Calculated properties

* 6H-ZnS (space group P63mc), -1.5% uniaxial strain along [0001]: PBE ε(0) 9.2 [measured: unstrained ZnS (cubic, F-43m): static permittivity 8.2 (single crystal, free (constant stress))]